Computed values

We ran DFT-PBEsol on SnCdAg2Br6 (R3) and found that its Debye temperature from elastic constants is 125.9 K.
We ran LDA (VWN) on Ta2Ti3Ir (R-3m) and found that its electronic density of states near the Fermi level (within about 0.2 eV) is 0.925 states/eV per atom.
When Zr2PtS3Se3 (P3m1) is calculated with rVV10, the E_f is -1.13 eV atom⁻¹.
When AlInScN3 (P3m1) (ε_[1-100] = -1.5%, uniaxial) is calculated with DFT-PBEsol, the computed band gap Eg is 1.57 eV.
We ran r²SCAN+D3(BJ) on PoGa2Te4 (I4/m) and found that its E_f is -0.32 eV atom⁻¹.
When Cs2Y2MgZnSe6 (Amm2) is calculated with DFT-PBEsol, the atomic volume is 29.9 Å³/atom.
We ran DFT-PBEsol on CaPb2WO6 (C2/m) and found that its E_f is -2.04 eV atom⁻¹.
We ran MS0 on YLaO4 (P1) and found that its electron band mass is 0.68 m_0.
When V2MgO2F8 (C2/m) is calculated with r²SCAN+D3(BJ) (remark: doubtful: two programs disagree under rVV10), the unit cell dimension c is 7.506 angstrom and the mean nearest-neighbor distance dNN(V) is 1.550 angstrom.
When BiIn2SbS6 (Pmn2_1) ((100) in-plane biaxial strain of -0.75%) is calculated with DFT-PBEsol, the energy relative to the unstrained structure is 0.561 meV per atom and the direction-averaged in-plane stress σip (positive for tension) is -0.521 GPa.
We ran DFT-HSE06 on Ga5Zr3 (Pmmm) (constrained to the Ti3Ga5 lattice) and found that its computed band gap Eg is 0.00 eV.
When ordered SrSe0.75Te0.25 (I4/mmm) is calculated with PET-MAD-S 1.6 (machine-learned potential), the incompressibility is 42 GPa.